formula, symmetry, case, theory, remark, result
Ru2Co2Cu3Al7, "P4mm, No. 99", external pressure of 12 GPa, GGA-PBE, -, density of electronic states g(E) within roughly 0.4 eV on either side of the Fermi level 0.376 states/eV per atom; degree of spin polarisation around EF 0.29 %
Rh5PtB6, "R32, No. 155", +0.5% biaxial strain parallel to (0001), GGA-PBE, -, density of electronic states g(E) within roughly 0.4 eV on either side of the Fermi level 0.238 states/eV per atom
Bi, P4/nmm, -, r2SCAN meta-GGA, doubtful, density of electronic states g(E) within roughly 0.4 eV on either side of the Fermi level 0.548 states/eV per atom
AuCuSn2, "P3m1, No. 156", -2.4% biaxial strain parallel to (0001), GGA-PBE, -, density of electronic states g(E) within roughly 0.4 eV on either side of the Fermi level 0.344 states/eV per atom; average in-plane stress (σxx + σyy)/2 (tensile > 0) -3.716 GPa
Si3C2Ge, P3m1, -, r2SCAN meta-GGA, -, density of electronic states g(E) within roughly 0.4 eV on either side of the Fermi level 0.167 states/eV per atom
gallium antimonide, "Pa-3, No. 205", external pressure of 2 GPa, SCAN, -, density of electronic states g(E) within roughly 0.4 eV on either side of the Fermi level 0.174 states/eV per atom
AlB5As6, "Amm2, No. 38", external pressure of 1 GPa, PBE+D3(BJ), doubtful, density of electronic states g(E) within roughly 0.4 eV on either side of the Fermi level 0.084 states/eV per atom
Sn7Si9, "P3m1, No. 156", -, r2SCAN meta-GGA, -, density of electronic states g(E) within roughly 0.4 eV on either side of the Fermi level 0.245 states/eV per atom